DFT results

a single sulfur atom on the (100) face of platinum was studied in DFT (PBEsol) (remark: the same calculation in r2SCAN+rVV10 missed its lab check on barriers), where its minimum activation energy for surface diffusion by hopping equals 1.024 eV.
Within HSE06//r²SCAN+rVV10, a single Y adatom on monolayer 1T-SnS2 (remark: the same calculation in r2SCAN+rVV10 missed its lab check on barriers; the program warned about an electronic state; may depend on the cell and k-mesh) is found to have a minimum activation energy for surface diffusion by hopping of 0.878 eV.
Within r²SCAN+rVV10, a single Si adatom on Si(100)-(2×1), with one H on each dimer atom (remark: this method missed its lab check on barriers; the search for paths was incomplete; the adatom is metastable, as it's lower once it enters or rearranges the surface; it may sink or react before it hops; a lower route may have been missed; it has partly or wholly broken a bond of the surface) is found to have a minimum activation energy for surface diffusion by hopping of 1.057 eV and an activation energy for adatom hopping in the second easiest direction of 1.261 eV.
Within RPBE, a single fluorine atom on the (0001) face of rhenium (remark: the same calculation in r2SCAN+rVV10 missed its lab check on barriers) is found to have a minimum activation energy for surface diffusion by hopping of 0.149 eV.
an Ag monomer on bare InP(110) was studied in rev-vdW-DF2 (remark: the same calculation in r2SCAN+rVV10 missed its lab check on barriers), where its minimum activation energy for surface diffusion by hopping equals 0.184 eV and its activation energy for adatom hopping in the second easiest direction equals 0.799 eV.
Within DFT (PBEsol), a single adatom of Ir on a one-layer-thick MoS2 sheet (remark: the same calculation in r2SCAN+rVV10 missed its lab check on barriers) is found to have a minimum activation energy for surface diffusion by hopping of 1.165 eV.
a single antimony atom on the (110) face of copper was studied in RPBE (remark: the same calculation in r2SCAN+rVV10 missed its lab check on barriers), where its minimum activation energy for surface diffusion by hopping equals 0.317 eV, its activation energy for adatom hopping in the second easiest direction equals 1.298 eV and its Ea for exchange with a surface atom equals 0.469 eV.
a single adatom of Zr on a one-layer-thick WS2 sheet was studied in HSE06//r²SCAN+rVV10 (remark: the same calculation in r2SCAN+rVV10 missed its lab check on barriers; the adatom is metastable, as it's lower once it enters or rearranges the surface), where its minimum activation energy for surface diffusion by hopping equals 0.507 eV.
a single Ga atom adsorbed on TiN(111) with a complete O overlayer at the bulk-continuation N sites was studied in r²SCAN+rVV10 (remark: this method missed its lab check on barriers; an idealized termination), where its minimum activation energy for surface diffusion by hopping equals 0.054 eV.
a single nickel atom on the (100) face of niobium was studied in RPBE (remark: the same calculation in r2SCAN+rVV10 missed its lab check on barriers), where its minimum activation energy for surface diffusion by hopping equals 1.039 eV and its Ea for exchange with a surface atom equals 1.207 eV.
Within RPBE, a single Ni adatom on Os(0001) (remark: the same calculation in r2SCAN+rVV10 missed its lab check on barriers) is found to have a minimum activation energy for surface diffusion by hopping of 0.308 eV.
Within r²SCAN+rVV10, a Co self-adatom on Co(0001) in the presence of 0.25 ML Cl (remark: not checked against measurements; the adatom is metastable, as it's lower once it enters or rearranges the surface; it may sink or react before it hops; the added element's arrangement is assumed) is found to have a minimum activation energy for surface diffusion by hopping of 0.219 eV.
Within r²SCAN+rVV10, a single carbon atom on the (100) face of rhodium (remark: this method missed its lab check on barriers; the program warned about an electronic state) is found to have a minimum activation energy for surface diffusion by hopping of 1.432 eV.
a single Si adatom on Ru(10-10) was studied in RPBE (remark: the same calculation in r2SCAN+rVV10 missed its lab check on barriers; the program warned about an electronic state; the slab's magnetism may be an artefact), where its minimum activation energy for surface diffusion by hopping equals 0.555 eV and its activation energy for adatom hopping in the second easiest direction equals 1.142 eV.
a single rhodium atom on the (100) face of gold was studied in DFT (PBEsol) (remark: the same calculation in r2SCAN+rVV10 missed its lab check on barriers; the adatom is metastable, as it's lower once it enters or rearranges the surface; functionals disagree on its spin), where its minimum activation energy for surface diffusion by hopping equals 1.370 eV and its Ea for exchange with a surface atom equals 0.307 eV.
a single Ni atom on pristine α-Al2O3(0001) was studied in r²SCAN+rVV10 (remark: this method missed its lab check on barriers; functionals disagree on its spin), where its minimum activation energy for surface diffusion by hopping equals 0.433 eV.
Within DFT (PBEsol), an isolated Cl adatom on siloxane-terminated α-quartz SiO2(0001) (remark: the same calculation in r2SCAN+rVV10 missed its lab check on barriers) is found to have a minimum activation energy for surface diffusion by hopping of 0.119 eV and an activation energy for adatom hopping in the second easiest direction of 0.119 eV.
Within DFT (PBEsol), a single Bi adatom on diamond(111), with one H on each top C atom (remark: the same calculation in r2SCAN+rVV10 missed its lab check on barriers; a barrier under about 0.01 eV isn't resolved) is found to have a minimum activation energy for surface diffusion by hopping of 0.001 eV.
a single Cl adatom on Pd(100) was studied in r²SCAN+rVV10 (remark: this method missed its lab check on barriers; the slab's magnetism may be an artefact), where its minimum activation energy for surface diffusion by hopping equals 0.202 eV.
a single adatom of V on a one-layer-thick MoSe2 sheet was studied in r²SCAN+rVV10 (remark: this method missed its lab check on barriers), where its minimum activation energy for surface diffusion by hopping equals 0.554 eV.
Within r²SCAN+rVV10, a single iridium atom on the (111) face of nickel (remark: this method missed its lab check on barriers) is found to have a minimum activation energy for surface diffusion by hopping of 0.067 eV.
Within rev-vdW-DF2, single Sb adatom, θ-TaN(0001) with full NH coverage in place of the next N (remark: the same calculation in r2SCAN+rVV10 missed its lab check on barriers; an idealized termination) is found to have a minimum activation energy for surface diffusion by hopping of 0.364 eV.
Within rev-vdW-DF2, a single W adatom on bare WC(0001), ending in W (remark: the same calculation in r2SCAN+rVV10 missed its lab check on barriers) is found to have a minimum activation energy for surface diffusion by hopping of 0.542 eV.
Within RPBE, a single Ti atom adsorbed on W(110) at a biaxial strain of −3% (remark: not checked against measurements) is found to have a minimum activation energy for surface diffusion by hopping of 0.443 eV.